1. SiH4 on Ni/Si-terminated NiSi(111) + 1.3 iPr-amd/nm² precoverage, 1.54 nm² cell, iPr-amd: N,N'-diisopropylacetamidinate: RPBE//rev-vdW-DF2 (remark: the same calculation in rev-vdW-DF2 missed its lab check on clean surfaces; an adsorbed state may be short-lived) ΔE_ads (negative for stable adsorption) 0.17 eV
2. Si2Cl6 precursor or reactant on an unpassivated β-Si3N4(0001) surface, non-dissociative adsorption, θ = 0.67 nm⁻²: ωB97M-V//r2SCAN+rVV10 (remark: not checked against measurements; partly dissociated, with a bond stretched by over 18%; the surface is metastable, as it has a lower form; at best metastable, as a reacted form is lower in r2SCAN+rVV10) binding energy to the surface (negative if bound) -4.09 eV